* L12 Ni3Ge (space group Pm-3m): PET-OMat-S (machine-learned potential) formation energy from the elements -0.28 eV/atom; vs observed: formation enthalpy = -117 kJ/mol
* Cd4S2SeTe (space group Amm2, orthorhombic): rVV10 (remark: doubtful: it includes the strain energy of another functional's geometry) formation energy from the elements -0.56 eV/atom
* Mg4Au5Cu (space group P4/mmm, tetragonal): LAK (remark: doubtful: it includes the strain energy of another functional's geometry) formation energy from the elements -0.42 eV/atom
* Hf3Zr2WSi6C12 (space group P31m, trigonal): r2SCAN formation energy from the elements -0.14 eV/atom